Simulation summary

At the r2SCAN level, a (001) slab of Au4MgY (space group C2/m, monoclinic) (Mg-terminated, with Au beneath and, on the other side, Au-terminated, with Au and Y beneath) shows a mean surface energy of 1.06 J/m² and a mean tensile surface stress averaged over directions of 0.4 N/m.
According to r2SCAN, the (011) surface of AgGaSeS (space group I212121) (ending in Ag over Se and, on the other side, ending in S over Ga) has a mean surface energy of 0.39 J/m² and a mean tensile surface stress averaged over directions of 0.0 N/m.
According to r2SCAN, a (100) slab of L12 Al3Lu (LuAl-terminated, with 2 Al beneath and, on the other side, terminated by 2 Al, with LuAl beneath) has a mean surface energy of 1.41 J/m² and a mean tensile surface stress averaged over directions of 1.8 N/m.
At the r2SCAN level, a (100) slab of In4AgPd3Ba2 (space group P-4m2, tetragonal) (BaPdAgIn2-terminated, with BaPd2In2 beneath and, on the other side, BaPd2In2-terminated, with BaPdAgIn2 beneath) shows a mean surface energy of 0.74 J/m² and a mean tensile surface stress averaged over directions of 0.5 N/m.
At the r2SCAN level, a (100) slab of Cu2O (cuprous oxide) (space group Imma, orthorhombic) (terminated by a half layer of Cu, with CuO beneath) shows a mean surface energy of 0.48 J/m² and a mean tensile surface stress averaged over directions of -1.0 N/m.
According to r2SCAN, the (01-12) surface of Ni4Al3Ge (space group R3) (ending in Al over NiAl and, on the other side, ending in Ge over NiAl) has a mean surface energy of 1.94 J/m² and a mean tensile surface stress averaged over directions of 2.8 N/m.
At the r2SCAN level, a (101) slab of GaIr2BaP (space group I4mm, tetragonal) (P-terminated, with Ir beneath and, on the other side, Ga-terminated, with Ir beneath) shows a mean surface energy of 1.33 J/m² and a mean tensile surface stress averaged over directions of 1.1 N/m.
At the r2SCAN+rVV10 level, a (0001) slab of ordered MoSe0.5S1.5 (space group P-6m2, hexagonal) (Se-terminated, with Mo beneath and, on the other side, S-terminated, with Mo, S, S, Mo, S and S beneath) shows a mean surface energy of 0.20 J/m², a cleavage energy of 25.2 meV/Å² and a mean tensile surface stress averaged over directions of 0.0 N/m.
According to r2SCAN, a (100) slab of Co3Ge4 (space group C2/m, monoclinic) (Ge-terminated, with Co beneath) has a mean surface energy of 1.42 J/m² and a mean tensile surface stress averaged over directions of 0.5 N/m.
According to r2SCAN, a (100) slab of GaSi64 (space group P-43m, cubic) (terminated by Si (out of 8 Si), with 8 Si, 8 Si, 8 Si, 8 Si, 8 Si and 8 Si beneath and, on the other side, terminated by 7 Si (out of 8 Si), with GaSi8, 8 Si and 8 Si beneath) has a mean surface energy of 1.35 J/m² and a mean tensile surface stress averaged over directions of 0.9 N/m.
According to r2SCAN, the (110) surface of Ti4Ir2O (space group Fd-3m) (ending in Ti2Ir over TiO and, on the other side, ending in Ti3Ir2O over Ti2Ir) has a mean surface energy of 2.29 J/m² and a mean tensile surface stress averaged over directions of 2.2 N/m.
At the r2SCAN level, a (101) slab of Y3Gd5O12 (space group I212121, orthorhombic) (YO3-terminated, with 2 Gd beneath and, on the other side, GdO2-terminated, with O beneath) shows a mean surface energy of 1.27 J/m², a filled surface states above valence top of 0.30 eV, an empty surface states below conduction bottom of 0.51 eV and a mean tensile surface stress averaged over directions of 0.2 N/m.